{"formula": "NbN/1.4 nm HfO2/0.7 nm SiO2 gate stack with 1 Sc in the cap plane, 3 N in the oxygen plane, 4 W in the contact plane and 4 C in the second plane", "xc": "PBEsol interface line-up with HSE06 oxide band edges", "EWF [eV]": 4.54}
{"formula": "WC-gated stack (high-k: 1.4 nm HfO2, IL: 0.7 nm SiO2) with 3 N in the O plane", "xc": "PBEsol interface lineup with HSE06 oxide band edges", "EWF [eV]": 4.33}